Computed values

r²SCAN predicts that amorphous indium zinc oxide (1:1 In:Zn) with one O replaced by F (charge +1, as a fluoride ion, with F bonded to In at 2.24 Å, In at 2.31 Å, In at 2.32 Å) (remark: a learned potential made the glass) has a highest harmonic wavenumber of the defect's atoms, with the host held of 321 cm-1 and a Bader charge of that F of -0.80 e.
r²SCAN gives F on O's site in amorphous In-Ga-Zn oxide (In:Ga:Zn = 4:1:1) (charge +1, as a fluoride ion, with F bonded to In at 2.27 Å, In at 2.27 Å, In at 2.32 Å) (remark: a learned potential made the glass) a highest harmonic wavenumber of the defect's atoms, with the host held of 351 cm-1 and a Bader charge of that F of -0.81 e.
r²SCAN gives substitutional F at the O site in amorphous InGaZnO4 quenched at 3 K/ps (charge -1, as a fluoride ion, with two electrons trapped near it, with F bonded to In at 2.17 Å, Zn at 2.19 Å, Zn at 2.21 Å) (remark: a learned potential made the glass; in a larger cell the conduction band may take its electrons; the ion has left its site, so it's more like an interstitial near a neutral vacancy) a highest harmonic wavenumber of the defect's atoms, with the host held of 346 cm-1 and a Bader charge of that F of -0.81 e.
r²SCAN gives interstitial F in amorphous In-Zn oxide (In:Zn = 1:3) (charge -1, as a fluoride ion, with F bonded to Zn at 1.96 Å, Zn at 2.05 Å) (remark: a learned potential made the glass) a highest harmonic wavenumber of the defect's atoms, with the host held of 407 cm-1 and a Bader charge of that F of -0.80 e.
r²SCAN predicts that one added water molecule (whole or as two hydroxyls) in amorphous Ga-Zn oxide (Ga:Zn = 1:1) (charge 0, as two hydroxyls, with O bonded to Zn at 1.96 Å, Zn at 2.02 Å, Zn at 2.14 Å, and O bonded to Zn at 1.95 Å, Zn at 1.99 Å, Zn at 2.35 Å) (remark: a learned potential made the glass) has a highest harmonic wavenumber of the defect's atoms, with the host held of 3621 cm-1 and a mean Bader charge of that O of -1.25 e.
r²SCAN gives F on O's site in amorphous In-Ga-Zn oxide (In:Ga:Zn = 1:1:2) (charge +1, as a fluoride ion, with F bonded to Ga at 1.88 Å, Ga at 2.11 Å, Zn at 2.25 Å) (remark: a learned potential made the glass) a highest harmonic wavenumber of the defect's atoms, with the host held of 432 cm-1 and a Bader charge of that F of -0.78 e.
r²SCAN predicts that oxygen interstitial (O_i) in amorphous In-Ga oxide with In:Ga = 1:5 (charge -2, as an oxide ion, with O bonded to Ga at 1.90 Å, Ga at 1.99 Å, Ga at 2.02 Å, In at 2.12 Å) (remark: a learned potential made the glass) has a highest harmonic wavenumber of the defect's atoms, with the host held of 662 cm-1 and a Bader charge of that O of -1.32 e.
r²SCAN gives the Cl_O defect in a-In-Ga-Zn-O with a cation ratio of In:Ga:Zn = 2:1:2 (charge -1, as a chloride ion, with two electrons trapped near it, with Cl bonded to Ga at 2.37 Å, In at 2.50 Å, In at 2.54 Å, In at 2.81 Å) (remark: a learned potential made the glass; in a larger cell the conduction band may take its electrons) a highest harmonic wavenumber of the defect's atoms, with the host held of 307 cm-1 and a Bader charge of that Cl of -0.64 e.
r²SCAN gives the F_O defect in a-In-Ga-Zn-O with a cation ratio of In:Ga:Zn = 3:1:2 (charge -1, as a fluoride ion, with two electrons trapped near it, with F bonded to Zn at 2.06 Å, In at 2.23 Å, Zn at 2.47 Å, In at 2.53 Å) (remark: a learned potential made the glass; in a larger cell the conduction band may take its electrons) a highest harmonic wavenumber of the defect's atoms, with the host held of 308 cm-1 and a Bader charge of that F of -0.82 e.
r²SCAN gives interstitial O in amorphous In-Ga-Zn oxide (In:Ga:Zn = 1:2:1) (charge -2, as an oxide ion, with O bonded to Ga at 1.84 Å, Ga at 1.93 Å, Zn at 2.00 Å) (remark: a learned potential made the glass) a highest harmonic wavenumber of the defect's atoms, with the host held of 589 cm-1 and a Bader charge of that O of -1.31 e.
r²SCAN predicts that the N_O defect in a-In-Ga-Zn-O with a cation ratio of In:Ga:Zn = 3:1:1 (charge -1, as a nitride ion, with N bonded to Zn at 2.06 Å, In at 2.10 Å, In at 2.11 Å, In at 2.15 Å) (remark: a learned potential made the glass) has a highest harmonic wavenumber of the defect's atoms, with the host held of 654 cm-1 and a Bader charge of that N of -1.51 e.
r²SCAN gives amorphous indium gallium oxide (2:1 In:Ga) with one O replaced by N (charge -1, as a nitride ion, with N bonded to In at 2.12 Å, In at 2.13 Å, In at 2.14 Å, In at 2.21 Å) (remark: a learned potential made the glass) a highest harmonic wavenumber of the defect's atoms, with the host held of 635 cm-1 and a Bader charge of that N of -1.54 e.
r²SCAN predicts that the F_O defect in a-In-Ga-Zn-O with a cation ratio of In:Ga:Zn = 2:3:1 (charge +1, as a fluoride ion, with F bonded to Ga at 1.98 Å, In at 2.28 Å, In at 2.56 Å) (remark: a learned potential made the glass) has a highest harmonic wavenumber of the defect's atoms, with the host held of 350 cm-1 and a Bader charge of that F of -0.81 e.
r²SCAN gives amorphous indium gallium oxide (3:1 In:Ga) with one O replaced by N (charge -1, as a nitride ion, with N bonded to Ga at 1.93 Å, In at 2.13 Å, In at 2.19 Å, In at 2.40 Å, In at 2.58 Å) (remark: a learned potential made the glass) a highest harmonic wavenumber of the defect's atoms, with the host held of 673 cm-1 and a Bader charge of that N of -1.61 e.
r²SCAN gives interstitial F in a non-crystalline In-Ga-Zn mixed oxide (In:Ga:Zn = 2:2:1 by moles of metal) (charge -1, as a fluoride ion, with F bonded to In at 2.20 Å, In at 2.28 Å, Zn at 2.29 Å) (remark: a learned potential made the glass) a highest harmonic wavenumber of the defect's atoms, with the host held of 351 cm-1 and a Bader charge of that F of -0.80 e.
r²SCAN predicts that one added water molecule (whole or as two hydroxyls) in amorphous Ga2O3 (charge 0, as two hydroxyls, with O bonded to Ga at 1.92 Å, Ga at 1.94 Å, and O bonded to Ga at 1.88 Å, Ga at 1.95 Å) (remark: a learned potential made the glass) has a highest harmonic wavenumber of the defect's atoms, with the host held of 3533 cm-1 and a mean Bader charge of that O of -1.30 e.
r²SCAN gives the N_O defect in a-In-Ga-Zn-O with a cation ratio of In:Ga:Zn = 1:3:2 (charge -1, as a nitride ion, with N bonded to Ga at 1.88 Å, Ga at 1.90 Å, Zn at 1.98 Å, Ga at 1.99 Å) (remark: a learned potential made the glass) a highest harmonic wavenumber of the defect's atoms, with the host held of 711 cm-1 and a Bader charge of that N of -1.64 e.
r²SCAN gives interstitial F in a non-crystalline In-Ga-Zn mixed oxide (In:Ga:Zn = 2:1:1 by moles of metal) (charge -1, as a fluoride ion, with F bonded to In at 2.14 Å, In at 2.19 Å) (remark: a learned potential made the glass) a highest harmonic wavenumber of the defect's atoms, with the host held of 414 cm-1 and a Bader charge of that F of -0.80 e.
r²SCAN gives interstitial O in amorphous Ga-Zn oxide (Ga:Zn = 5:1) (charge -2, as an oxide ion, with O bonded to Ga at 1.85 Å, Ga at 1.86 Å, Zn at 1.88 Å) (remark: a learned potential made the glass) a highest harmonic wavenumber of the defect's atoms, with the host held of 711 cm-1 and a Bader charge of that O of -1.31 e.
r²SCAN gives amorphous gallium zinc oxide (1:2 Ga:Zn) with one O replaced by N (charge -1, as a nitride ion, with N bonded to Ga at 1.85 Å, Zn at 1.91 Å, Zn at 1.93 Å, Zn at 1.96 Å) (remark: a learned potential made the glass) a highest harmonic wavenumber of the defect's atoms, with the host held of 730 cm-1 and a Bader charge of that N of -1.55 e.
r²SCAN gives chlorine interstitial (Cl_i) in amorphous Ga-Zn oxide with Ga:Zn = 2:1 (charge -1, as a chloride ion, with Cl bonded to Zn at 2.32 Å, Zn at 2.73 Å) (remark: a learned potential made the glass) a highest harmonic wavenumber of the defect's atoms, with the host held of 238 cm-1 and a Bader charge of that Cl of -0.69 e.
r²SCAN gives the F_O defect in a-In-Ga-Zn-O with a cation ratio of In:Ga:Zn = 1:3:6 (charge -1, as a fluoride ion, with two electrons trapped near it, with F bonded to Zn at 1.97 Å, Ga at 2.13 Å, Ga at 2.19 Å) (remark: a learned potential made the glass; in a larger cell the conduction band may take its electrons; a lower form of another sort isn't counted) a highest harmonic wavenumber of the defect's atoms, with the host held of 412 cm-1 and a Bader charge of that F of -0.81 e.
r²SCAN predicts that the Cl_O defect in a-In-Ga-Zn-O with a cation ratio of In:Ga:Zn = 3:2:1 (charge -1, as a chloride ion, with two electrons trapped near it, with Cl bonded to Ga at 2.65 Å, In at 2.81 Å, In at 2.89 Å) (remark: a learned potential made the glass; the ion has left its site, so it's more like an interstitial near a neutral vacancy; in a larger cell the conduction band may take its electrons) has a highest harmonic wavenumber of the defect's atoms, with the host held of 221 cm-1 and a Bader charge of that Cl of -0.72 e.
r²SCAN gives the F_O defect in a-In-Ga-Zn-O with a cation ratio of In:Ga:Zn = 10:1:1 (charge +1, as a fluoride ion, with F bonded to Ga at 1.91 Å, In at 2.28 Å, In at 2.44 Å) (remark: a learned potential made the glass) a highest harmonic wavenumber of the defect's atoms, with the host held of 434 cm-1 and a Bader charge of that F of -0.81 e.
r²SCAN gives amorphous indium gallium oxide (1:2 In:Ga) with one O replaced by N (charge -1, as a nitride ion, with N bonded to Ga at 1.86 Å, Ga at 1.90 Å, Ga at 1.90 Å) (remark: a learned potential made the glass) a highest harmonic wavenumber of the defect's atoms, with the host held of 775 cm-1 and a Bader charge of that N of -1.63 e.
r²SCAN gives the Cl_O defect in a-In-Ga-Zn-O with a cation ratio of In:Ga:Zn = 1:1:4 (charge -1, as a chloride ion, with two electrons trapped near it, with Cl bonded to Zn at 2.39 Å, Zn at 2.52 Å, Zn at 2.52 Å) (remark: a learned potential made the glass; in a larger cell the conduction band may take its electrons) a highest harmonic wavenumber of the defect's atoms, with the host held of 209 cm-1 and a Bader charge of that Cl of -0.69 e.
r²SCAN gives Cl on O's site in amorphous In-Zn oxide (In:Zn = 1:2) (charge -1, as a chloride ion, with two electrons trapped near it, with Cl bonded to Zn at 2.19 Å, Zn at 2.66 Å, Zn at 2.71 Å) (remark: a learned potential made the glass; the ion has left its site, so it's more like an interstitial near a neutral vacancy; in a larger cell the conduction band may take its electrons) a highest harmonic wavenumber of the defect's atoms, with the host held of 319 cm-1 and a Bader charge of that Cl of -0.68 e.
r²SCAN gives the F_O defect in a-In-Ga-Zn-O with a cation ratio of In:Ga:Zn = 5:1:3 (charge +1, as a fluoride ion, with F bonded to In at 2.14 Å, In at 2.15 Å, Zn at 2.47 Å) (remark: a learned potential made the glass) a highest harmonic wavenumber of the defect's atoms, with the host held of 399 cm-1 and a Bader charge of that F of -0.79 e.
r²SCAN gives interstitial O in a non-crystalline In-Ga-Zn mixed oxide (In:Ga:Zn = 5:1:6 by moles of metal) (charge -2, as an oxide ion, with O bonded to Ga at 2.13 Å, Zn at 2.15 Å, In at 2.15 Å, In at 2.17 Å) (remark: a learned potential made the glass) a highest harmonic wavenumber of the defect's atoms, with the host held of 480 cm-1 and a Bader charge of that O of -1.32 e.
r²SCAN gives substitutional N at the O site in amorphous In2O3 (charge -1, as a nitride ion, with N bonded to In at 2.10 Å, In at 2.10 Å, In at 2.13 Å, In at 2.32 Å) (remark: a learned potential made the glass) a highest harmonic wavenumber of the defect's atoms, with the host held of 612 cm-1 and a Bader charge of that N of -1.47 e.
r²SCAN gives the H2O/2OH defect from one additional water molecule in amorphous In-Ga-Zn-O (cation composition 1:4:1) (charge 0, as two hydroxyls, with O bonded to In at 2.10 Å, In at 2.20 Å, and O bonded to Zn at 1.97 Å, In at 2.16 Å) (remark: a learned potential made the glass) a highest harmonic wavenumber of the defect's atoms, with the host held of 3553 cm-1 and a mean Bader charge of that O of -1.26 e.
r²SCAN gives oxygen interstitial (O_i) in amorphous In-Ga oxide with In:Ga = 1:1 (charge -2, as an oxide ion, with O bonded to Ga at 1.91 Å, Ga at 2.00 Å, In at 2.26 Å, In at 2.38 Å) (remark: a learned potential made the glass) a highest harmonic wavenumber of the defect's atoms, with the host held of 571 cm-1 and a Bader charge of that O of -1.32 e.